First-principles data

Formula; Symmetry; Method; Result; experimental value
ScO; Pmmn; r2SCAN; "ρ_calc 3.52 g/cm³; E_compound − E_competing phases 76 meV atom⁻¹; cohesive energy 6.57 eV per atom; density of states at the Fermi level 0.21 per eV per atom"; -
orthorhombic HfFeAl; Cmcm, orthorhombic; r2SCAN; "ρ_calc 9.21 g/cm³; E_compound − E_competing phases 17 meV atom⁻¹; cohesive energy 5.26 eV per atom; density of states at the Fermi level 0.55 per eV per atom"; -
tetragonal SrAg₉Al₂; I4₁/amd, tetragonal; r2SCAN; "ρ_calc 8.06 g/cm³; E_compound − E_competing phases 22 meV atom⁻¹; cohesive energy 3.02 eV per atom; density of states at the Fermi level 0.32 per eV per atom"; -
Nb3Co2Si; Fd-3m; r2SCAN; "ρ_calc 8.16 g/cm³; E_compound − E_competing phases 64 meV atom⁻¹; cohesive energy 5.91 eV per atom; density of states at the Fermi level 0.75 per eV per atom"; -
orthorhombic MgVO₃; Cmcm, orthorhombic; r2SCAN+U; "ρ_calc 2.95 g/cm³; E_compound − E_competing phases -1 meV atom⁻¹"; -
Mn2RuAl3; Pmma; r2SCAN; "ρ_calc 5.97 g/cm³; E_compound − E_competing phases 31 meV atom⁻¹; cohesive energy 4.39 eV per atom; density of states at the Fermi level 0.41 per eV per atom"; -
cubic HfRh₃; Pm3̄m, cubic; r2SCAN; "ρ_calc 13.49 g/cm³; E_compound − E_competing phases -96 meV atom⁻¹; density of states at the Fermi level 0.80 per eV per atom"; -
Zn2Sn2As3N; C2; r2SCAN; "ρ_calc 5.81 g/cm³; E_compound − E_competing phases 92 meV atom⁻¹; cohesive energy 2.98 eV per atom; density of states at the Fermi level 0.00 per eV per atom"; -
cubic CoBe₃; Fm3̄m, cubic; r2SCAN; "ρ_calc 4.35 g/cm³; E_compound − E_competing phases 86 meV atom⁻¹; cohesive energy 4.17 eV per atom; density of states at the Fermi level 0.41 per eV per atom"; -
hexagonal SrCo₂Al₉; P6/mmm, hexagonal; r2SCAN; "ρ_calc 3.58 g/cm³; E_compound − E_competing phases -53 meV atom⁻¹; cohesive energy 4.03 eV per atom; density of states at the Fermi level 0.13 per eV per atom"; density 3.49 g/cm³ (single crystal, measured density)
tetragonal Hf₂MoIn; P4/mmm, tetragonal; r2SCAN; "ρ_calc 11.81 g/cm³; E_compound − E_competing phases -63 meV atom⁻¹; cohesive energy 5.46 eV per atom; density of states at the Fermi level 0.51 per eV per atom"; -
monoclinic Zr₂S₃; C2/m, monoclinic; PBEsol; "ρ_calc 4.71 g/cm³; E_compound − E_competing phases -18 meV atom⁻¹; density of states at the Fermi level 0.44 per eV per atom"; Zr2S3 (phase not stated): density 4.29 g/cm³
tetragonal Sr₂Co₄GaSi₃; P4mm, tetragonal; r2SCAN; "ρ_calc 5.57 g/cm³; E_compound − E_competing phases 50 meV atom⁻¹; cohesive energy 4.32 eV per atom; density of states at the Fermi level 0.37 per eV per atom"; -
tetragonal NaMgAs; P4/nmm, tetragonal; r2SCAN+rVV10; "ρ_calc 2.99 g/cm³; E_compound − E_competing phases -96 meV atom⁻¹; cohesive energy 2.79 eV per atom"; -
orthorhombic Ag₃Au₅; Cmmm, orthorhombic; r2SCAN; "ρ_calc 15.61 g/cm³; E_compound − E_competing phases 1 meV atom⁻¹; cohesive energy 3.28 eV per atom; density of states at the Fermi level 0.25 per eV per atom"; -
rhombohedral TlAl(CO₃)₂; R3̄, rhombohedral; r2SCAN; "ρ_calc 4.81 g/cm³; E_compound − E_competing phases -46 meV atom⁻¹; cohesive energy 5.65 eV per atom"; -
tetragonal LaPt₃Si; P4mm, tetragonal; r2SCAN; "ρ_calc 13.33 g/cm³; E_compound − E_competing phases -51 meV atom⁻¹; cohesive energy 6.30 eV per atom; density of states at the Fermi level 0.62 per eV per atom"; -
cubic BaSrAlSbO₆; F4̄3m, cubic; r2SCAN; "ρ_calc 6.39 g/cm³; E_compound − E_competing phases 29 meV atom⁻¹; cohesive energy 5.44 eV per atom"; -
galena (lead sulfide); -; r2SCAN+rVV10; "ρ_calc 7.58 g/cm³; cohesive energy 3.76 eV per atom"; density 7.61 g/cm³ (cubic), cohesive energy 574.2 kJ/mol (298.15 K, atomisation enthalpy at 298 K)
triclinic Mn₁₃Ge₂; P1̄, triclinic; r2SCAN; "ρ_calc 6.43 g/cm³; E_compound − E_competing phases 51 meV atom⁻¹; cohesive energy 3.35 eV per atom; density of states at the Fermi level 0.52 per eV per atom"; -
tetragonal ScIr₂B₂; I4/mmm, tetragonal; r2SCAN; "ρ_calc 12.17 g/cm³; E_compound − E_competing phases 46 meV atom⁻¹; cohesive energy 6.88 eV per atom; density of states at the Fermi level 0.34 per eV per atom"; -
cubic Na₃SbTe₃; P2₁3, cubic; r2SCAN; "ρ_calc 4.25 g/cm³; E_compound − E_competing phases 6 meV atom⁻¹; cohesive energy 2.58 eV per atom"; -
hexagonal HfMoN₂; P6₃/mmc, hexagonal; HSE06; "ρ_calc 11.42 g/cm³; E_compound − E_competing phases 432 meV atom⁻¹"; -
HfZrCo4B4; P4/mmm; r2SCAN; "ρ_calc 9.01 g/cm³; E_compound − E_competing phases 19 meV atom⁻¹; cohesive energy 6.19 eV per atom; density of states at the Fermi level 0.32 per eV per atom"; -
trigonal Bi₂In₂Te₅; P3̄m1, trigonal; HSEsol; "ρ_calc 7.54 g/cm³; E_compound − E_competing phases 88 meV atom⁻¹"; -
rhombohedral Ba₃SrN₂F₂; R3m, rhombohedral; r2SCAN; "ρ_calc 5.37 g/cm³; E_compound − E_competing phases 8 meV atom⁻¹; cohesive energy 4.39 eV per atom"; -
hexagonal LaNbSi₃; P6₃/mmc, hexagonal; r2SCAN; "ρ_calc 5.37 g/cm³; E_compound − E_competing phases 7 meV atom⁻¹; cohesive energy 5.55 eV per atom; density of states at the Fermi level 0.51 per eV per atom"; -
orthorhombic LiMnVO₄; Cmcm, orthorhombic; r2SCAN+U; "ρ_calc 3.71 g/cm³; E_compound − E_competing phases -5 meV atom⁻¹"; -
orthorhombic lithium chromate(V) (Li₃CrO₄); Pmn2₁, orthorhombic; r2SCAN+U; "ρ_calc 2.73 g/cm³; E_compound − E_competing phases -39 meV atom⁻¹"; -
tetragonal Sc₄SbTe₄; I4/m, tetragonal; r2SCAN; "ρ_calc 5.35 g/cm³; E_compound − E_competing phases 81 meV atom⁻¹; cohesive energy 4.37 eV per atom; density of states at the Fermi level 0.34 per eV per atom"; -
SrAgSF; P4/nmm; r2SCAN; "ρ_calc 5.43 g/cm³; E_compound − E_competing phases -16 meV atom⁻¹; cohesive energy 4.39 eV per atom"; -
orthorhombic Rb₃AuSn₄; Pmmn, orthorhombic; r2SCAN; "ρ_calc 4.85 g/cm³; E_compound − E_competing phases -46 meV atom⁻¹; cohesive energy 2.73 eV per atom"; -